First-principles data

## diamond-cubic Ge (Fd-3m, no. 227), Ir substitutional
HSE06 hybrid DFT results
distance from the Ir atom to its nearest neighbour, Ge (charge 0): 2.38 Å
displacement of the Ir atom from the lattice site (charge 0): 0.06 Å
distance from the Ir atom to its nearest neighbour, Ge (charge -1): 2.33 Å
displacement of the Ir atom from the lattice site (charge -1): 0.26 Å